Relaxed structures from a DFT study of vanadium (V, which isn't a vacancy) on Si's site in SiC (F-43m); 3C polytype

They can include metastable forms, forms that only their symmetry keeps from distorting, and reference structures, such as a clean host or a free molecule. Many lattices were held, and may come from another functional. Learned potentials proposed many of the starting structures, and made any amorphous part.

A supercell with the defect (108 C, 107 Si and 1 V atoms, charge -1, net moment 2 μB), relaxed in HSE06:
216
Lattice="0 13.0701 0 -13.0701 0 0 0 0 13.0701" pbc="T T T"
Si -8.718 0 0
Si -4.352 0 0
V -0.001 0 0
Si -10.884 2.186 0.014
Si -6.535 2.178 0
Si -8.707 4.363 0.001
Si -4.363 4.363 -0.001
Si 0 4.352 0
Si -10.892 6.535 0
Si -6.535 6.535 0
Si -2.178 6.535 0
Si -8.707 8.707 -0.001
Si -4.363 8.707 0.001
Si 0 8.718 0
Si -6.535 10.892 0
Si -2.186 10.883 0.014
C -7.625 1.09 1.09
C -3.269 1.091 1.091
C -9.784 3.287 1.09
C -5.448 3.27 1.091
C -1.091 3.269 1.091
C -11.98 5.446 1.09
C -3.27 5.448 1.091
C -7.62 5.45 1.09
C -9.801 7.622 1.091
C -5.451 7.62 1.09
C -1.09 7.624 1.09
C -11.98 9.801 1.091
C -7.623 9.8 1.091
C -3.287 9.783 1.09
C -9.801 11.979 1.09
C -5.446 11.98 1.09
C -11.904 1.167 1.166
C -1.168 11.902 1.168
Si -10.884 0.014 2.186
Si -6.535 0 2.178
Si -13.056 2.186 2.186
Si -8.712 2.181 2.181
Si -4.355 2.176 2.177
Si -10.889 4.358 2.181
Si -6.535 4.357 2.179
Si -2.177 4.355 2.176
Si -8.713 6.535 2.179
Si -4.358 6.535 2.179
Si 0 6.535 2.178
Si -10.894 8.714 2.176
Si -6.536 8.713 2.179
Si -2.181 8.712 2.181
Si -8.715 10.893 2.176
Si -4.358 10.889 2.181
Si -0.014 10.883 2.186
Si -2.187 13.056 2.186
C -9.784 1.09 3.286
C -5.448 1.09 3.27
C -1.091 1.09 3.269
C -11.98 3.286 3.286
C -7.622 3.27 3.27
C -3.268 3.268 3.268
C -9.8 5.448 3.27
C -5.446 5.446 3.269
C -1.091 5.448 3.27
C -11.98 7.622 3.27
C -7.624 7.624 3.269
C -3.271 7.622 3.27
C -9.802 9.802 3.268
C -5.448 9.8 3.27
C -1.09 9.783 3.287
C -11.98 11.979 3.269
C -7.623 11.979 3.27
C -3.287 11.98 3.287
Si -8.707 0.001 4.363
Si -4.363 -0.001 4.363
Si 0 0 4.352
Si -10.889 2.181 4.358
Si -6.535 2.179 4.357
Si -2.177 2.176 4.356
Si -8.713 4.358 4.358
Si -4.356 4.356 4.356
Si 0.001 4.363 4.363
Si -10.891 6.535 4.357
Si -6.535 6.535 4.357
Si -2.179 6.535 4.357
Si -8.714 8.714 4.356
Si -4.358 8.713 4.357
Si -0.001 8.707 4.363
Si -10.894 10.894 4.356
Si -6.536 10.891 4.357
Si -2.181 10.889 4.357
C -11.98 1.09 5.445
C -3.27 1.09 5.448
C -9.8 3.27 5.448
C -5.446 3.269 5.446
C -1.091 3.269 5.447
C -7.624 5.446 5.446
C -3.269 5.446 5.446
C -9.801 7.624 5.446
C -5.446 7.624 5.446
C -11.98 9.8 5.447
C -7.624 9.801 5.446
C -3.27 9.8 5.448
C -9.801 11.979 5.448
C -1.09 11.98 5.445
C -7.62 1.09 5.45
C -11.98 5.45 5.45
C -1.091 7.619 5.45
C -5.451 11.98 5.45
Si -10.892 0 6.535
Si -6.535 0 6.535
Si -2.178 0 6.535
Si -8.713 2.179 6.535
Si -4.358 2.179 6.535
Si 0 2.178 6.535
Si -10.891 4.357 6.535
Si -6.535 4.357 6.535
Si -2.179 4.357 6.535
Si -8.713 6.535 6.535
Si -4.358 6.535 6.535
Si 0 6.535 6.535
Si -10.891 8.712 6.535
Si -6.535 8.712 6.535
Si -2.179 8.713 6.535
Si -8.713 10.891 6.535
Si -4.357 10.891 6.535
Si 0 10.892 6.535
C -9.801 1.09 7.622
C -5.451 1.09 7.619
C -1.09 1.09 7.624
C -11.98 3.269 7.622
C -7.624 3.269 7.624
C -3.271 3.27 7.622
C -9.801 5.446 7.624
C -5.447 5.446 7.624
C -1.091 5.45 7.62
C -11.98 7.619 7.619
C -7.624 7.623 7.623
C -3.269 7.624 7.624
C -9.8 9.799 7.621
C -5.446 9.801 7.624
C -1.091 9.8 7.622
C -11.98 11.98 7.624
C -7.62 11.979 7.619
C -3.27 11.979 7.622
Si -8.707 -0.001 8.707
Si -4.363 0.001 8.707
Si 0 0 8.718
Si -10.894 2.176 8.714
Si -6.536 2.179 8.713
Si -2.181 2.181 8.712
Si -8.714 4.356 8.714
Si -4.358 4.357 8.712
Si -0.001 4.363 8.707
Si -10.891 6.534 8.713
Si -6.535 6.535 8.713
Si -2.179 6.535 8.713
Si -8.713 8.712 8.712
Si -4.356 8.714 8.714
Si 0.001 8.707 8.707
Si -10.889 10.889 8.712
Si -6.535 10.891 8.713
Si -2.177 10.893 8.714
C -11.98 1.09 9.801
C -7.623 1.09 9.8
C -3.287 1.09 9.783
C -9.802 3.268 9.802
C -5.448 3.27 9.8
C -1.09 3.286 9.783
C -11.98 5.447 9.8
C -7.624 5.446 9.801
C -3.27 5.448 9.8
C -9.8 7.621 9.8
C -5.446 7.624 9.801
C -1.091 7.622 9.8
C -11.98 9.783 9.783
C -7.622 9.8 9.799
C -3.268 9.802 9.802
C -9.783 11.98 9.783
C -5.448 11.979 9.8
C -1.091 11.979 9.801
Si -6.535 0 10.892
Si -2.186 0.014 10.884
Si -8.715 2.176 10.894
Si -4.358 2.181 10.889
Si -0.014 2.186 10.884
Si -10.894 4.355 10.894
Si -6.536 4.357 10.891
Si -2.181 4.357 10.889
Si -8.713 6.534 10.891
Si -4.358 6.535 10.891
Si 0 6.535 10.892
Si -10.889 8.712 10.889
Si -6.535 8.713 10.891
Si -2.177 8.714 10.894
Si -13.056 10.884 10.884
Si -8.712 10.889 10.889
Si -4.355 10.893 10.893
Si -10.884 13.056 10.884
C -1.167 1.167 11.903
C -11.903 11.903 11.903
C -9.801 1.091 11.979
C -5.446 1.09 11.98
C -11.98 3.269 11.979
C -7.623 3.27 11.98
C -3.287 3.286 11.98
C -9.801 5.447 11.979
C -1.09 5.445 11.98
C -5.451 5.45 11.98
C -11.98 7.624 11.98
C -7.62 7.619 11.98
C -3.27 7.622 11.98
C -9.784 9.783 11.98
C -5.448 9.801 11.979
C -1.091 9.801 11.979
C -7.625 11.98 11.98
C -3.269 11.979 11.979
Si -2.186 2.186 13.056
Si -10.884 10.884 13.056
